| crystal | space group | case | method | lattice constant a [Å] | lattice constant c [Å] | mean distance from the doped site to its 12 nearest neighbours [Å] | change in volume per atom [%] |
|---|---|---|---|---|---|---|---|
| KLaO6Ti2 | P4/mmm | substitutional calcium on the potassium site, 1 in every 4 substituted | r²SCAN | 3.905 | 7.829 | 2.764 | -0.183 |